At the ωB97M-V//r²SCAN+rVV10 level, the reaction Al* + 3 F* + Hhfac(g) → AlF2(hfac)(g) + HF(g) at the added Al atom (originally bonded to 5 F) on defective α-AlF₃(011̄2) surface with one AlF₃ added as an ad-unit (surface unit cell of 1.92 nm²) (remark: r2SCAN+rVV10 missed its lab check on which materials etch) shows a net reaction energy per atom removed of 2.39 eV.